Simulation summary

Formula, Space group, Theory, Result
Ta2V3P2, C2/m, r2SCAN, resistivity–mean free path product along the worst axis 15.4 ×10⁻¹⁶ Ω m²
Co3Fe2Pt3, Pmmm, r2SCAN, resistivity–mean free path product along the worst axis 14.2 ×10⁻¹⁶ Ω m²; degree of spin polarization of the current 57 %
ScY3Zn2, Pmc21, r2SCAN, resistivity–mean free path product along the worst axis 102 ×10⁻¹⁶ Ω m²
RhPt3Zn, Cmcm, r2SCAN, resistivity–mean free path product along the worst axis 25.2 ×10⁻¹⁶ Ω m²
Fe2MnNi9, P4/mmm, r2SCAN, resistivity–mean free path product along the worst axis 10.4 ×10⁻¹⁶ Ω m²; degree of spin polarization of the current 71 %
LaPdZn11, C2/m, r2SCAN, resistivity–mean free path product along the worst axis 17.6 ×10⁻¹⁶ Ω m²
La3Ni6Sb5, Pmmn, r2SCAN, resistivity–mean free path product along the worst axis 40.1 ×10⁻¹⁶ Ω m²
Ca2CoO4, Immm, r2SCAN+U, resistivity–mean free path product along the worst axis 268 ×10⁻¹⁶ Ω m²